First-principles data

We ran vdW-DF2 on neutral V_Y (next to 6 S) in Cs2Y2S3Te (P3m1) (32 atoms/cell) (remark: doubtful: the moment doesn't fit the electron count, so bands are partly filled on this k-mesh) and found that its net spin moment of the cell is 2.171 μB and its largest spin moment on one atom is 0.525 μB.

We ran HSE06 on Tl2ZrBr6 (C2/m) and found that its lattice constant a is 13.18 Å, its lattice constant b is 7.594 Å, its lattice constant c is 7.807 Å, its density is 5.089 g/cm³, its mean distance to the nearest neighbour is 2.806 Å and its β of the conventional cell is 125.1 °.

When SrCuMnTe3 (P21/m) is calculated with HISS, the density of states within about 0.4 eV of the Fermi level is 0.384 states/eV per atom, the spin polarisation near the Fermi level is 73.40 % and the largest spin moment on one atom is 4.572 μB.

We ran WC on Mo_Ta in TaWSi (Pnma) (site fraction 1/8) and found that its density of states within about 0.4 eV of the Fermi level is 0.603 states/eV per atom.

We ran HSE06 on a neutral Al-on-In antisite (next to 4 Sb) in In3Al3P2Sb4 (P1) (24-atom cell) and found that its theoretical widest gap near the Fermi level is 0.757 eV and its theoretical gap between filled and empty levels is 0.757 eV.

When Na3LiMn2Br4Cl4 (Pm) is calculated with HSE06, the transverse speed of sound in a polycrystal is 1.762 km/s and the elastic Debye temperature is 196.9 K.

We ran PET-OMat-S (machine-learned potential) on neutral V_Zr (site 2 of 2) in Zr3WN6 (Cmc21) (40-atom cell, μ_i = μ_i(pure element)) and found that its formation energy is 7.4 eV.

When a film, in (10-10) orientation, of MgSc3In2 (slab thickness ca. 9 Å, Miller indices {211} in the underlying cubic lattice, Pb substitution at the outermost In positions) is calculated with v2-sregTM, the density of states within about 0.2 eV of the Fermi level is 0.987 states/eV per atom.

We ran r²SCAN on a (1 0 0)-oriented BaCoRhGe2 surface (I-4m2) (6.1-Å-thick slab) and found that its work function is 3.3 eV.

We ran DD-RSH-CAM on neutral Rh_Na (site 2 of 2) in Na2LiRhCl6 (R3) (30 atoms/cell) and found that its theoretical widest gap near the Fermi level is 4.656 eV, its theoretical gap between filled and empty levels is 4.656 eV, its net spin moment of the cell is 2 μB and its largest spin moment on one atom is 0.849 μB.

When Hf substituting for Y in Y2CuSe (R-3m) (1 in 14) is calculated with r²SCAN, the density of states within about 0.4 eV of the Fermi level is 0.656 states/eV per atom.

When a (1 1 0)-oriented Ca2PtAu surface (P4/mmm) (5.0-Å-thick slab) is calculated with r²SCAN, the mean distance to the nearest neighbour is 2.860 Å, the distance between the film's outermost nuclei is 2.709 Å and the shortest distance between two atoms is 2.827 Å.

We ran LDA on a (1 0 0)-oriented Ta4Mo3 surface (C2/m) (10.1-Å-thick slab) (remark: doubtful: it includes the strain energy of another functional's geometry) and found that its surface energy is 3.4 J/m².

We ran HSE06 on neutral Si_i in CaPt4Si2 (P42/mnm) (28 atoms/cell) and found that its density of states within about 0.4 eV of the Fermi level is 0.254 states/eV per atom.

We ran HSE06 on a (1 0 0)-oriented Cs2Tl3Cl5 surface (C2/m) (20.0-Å-thick slab) and found that its theoretical smallest direct gap is 3.866 eV.

We ran r²SCAN on Pt3Sn4 (C2/m) and found that its volume is 21 Å³ per atom.

We ran HSE12s on a (1 0 0)-oriented ScRuNiSi2 surface (I-4m2) (7.7-Å-thick slab) and found that its work function is 4.5 eV.

When a (0 0 1)-oriented MgScZr surface (P4/nmm) (13.4-Å-thick slab) is calculated with HSE06, the density of states within about 0.2 eV of the Fermi level is 1.037 states/eV per atom.

When an ultrathin sheet of GeO (germanium monoxide) (Pmn21) (1 ML) is calculated with HSE06, the theoretical band gap is 3.8 eV.

When the (11-20) surface of RbAmO2F2 (R-3m) (4.2 Å film) is calculated with HSE06, the ionization potential is 5.8 eV.

When YZnGe (P63/mmc) is calculated with AM05, the density of states within about 0.4 eV of the Fermi level is 0.254 states/eV per atom.

When In_Ca in CaCl2 (calcium chloride) (P42/mnm) (site fraction 1/8) is calculated with r²SCAN, the net spin moment of the cell is 1 μB and the largest spin moment on one atom is 0.418 μB.

We ran HSE06 on neutral V_Pb in PbSe (lead selenide) (P-3m1) (36-atom supercell, Pb-rich conditions) (remark: doubtful: it includes the strain energy of another functional's geometry) and found that its formation energy is 1.8 eV.

When the (001) surface of Cu4ZrS4 (I-42m) (21.4 Å film) is calculated with PBEsol, the electron affinity is 4.6 eV.

We ran HSE06+D3(BJ) on Bi5SbS4Te5 (P3m1) and found that its theoretical widest gap near the Fermi level is 0.452 eV and its theoretical gap between filled and empty levels is 0.452 eV.

When neutral V_Nb in TiNbCo4Al2 (P-4m2) (32-atom cell, μ_i = μ_i(pure element)) is calculated with r²SCAN (remark: doubtful), the formation energy is 1.3 eV.

We ran r²SCAN on P_Ge (next to 4 Ge) in SnGe3 (R3m) (P doping level: 4.76%) and found that its lattice constant a is 4.196 Å, its lattice constant c is 20.38 Å, its mean distance from the doped site to its 4 nearest neighbours is 2.475 Å and its change in volume per atom is 0.198 %.

When the (100) surface of Ruddlesden-Popper Ba2SnO4 (I4/mmm) (8.3 Å film) is calculated with PBEsol, the surface energy is 0.9 J/m².

When a (11-20)-oriented MgHgI2 surface (R-3m) (10.2-Å-thick slab) is calculated with LDA, the electron affinity is 3.6 eV.

When the (100) surface of La3AlO (Cmcm) (3.8 Å film) is calculated with HSE06, the work function is 2.2 eV.

When the (010) surface of Ag3AuS2 (Ibam) (12.7 Å film) is calculated with r²SCAN, the surface energy is 0.3 J/m².

We ran PBEsol on a (0 1 0)-oriented CaBi2O4 surface (Fdd2) (8.9-Å-thick slab) and found that its surface energy is 0.5 J/m².